First-principles data

When Ru(cymene)(tmm) adsorbed on Ru(0001) precovered with 10.1 H per nm² (1.59 nm² cell, cymene: p-cymene, tmm: trimethylenemethane) is calculated with rev-vdW-DF2 (remark: the search may have missed a lower arrangement of the layer), the d(H_ads–Ru_surf), shortest is 1.96 Å, the d(C_ads–Ru_surf), shortest is 2.34 Å, the max. Ru-C bond length (adsorbate) is 2.31 Å, the longest carbon-carbon bond length in the adsorbate is 1.53 Å and the C–H bond distance in the adsorbate is 1.14 Å.